Calculated properties

At the PBEsol level, ScGaAl2N4 [#65] shows a lowest ω_opt(Γ) (< 0 if imaginary) of 176.2 cm^-1, an average high-frequency dielectric constant of 7.077 and a directionally averaged long-wavelength refractive index of 2.660. At the PBEsol level, Ca3InAsO3 [#194] shows a lowest ω_opt(Γ) (< 0 if imaginary) of -229.4 cm^-1. At the PET-OMat-S (machine-learned potential) level, AlB2PAs2 [#44] shows a lowest ω_opt(Γ) (< 0 if imaginary) of 163.8 cm^-1. According to PBEsol, ordered Sn0.2Ge0.8 [#74] (+2.4% biaxial strain in the (100) plane, other dimensions held) has a lowest ω_opt(Γ) (< 0 if imaginary) of 46.69 cm^-1.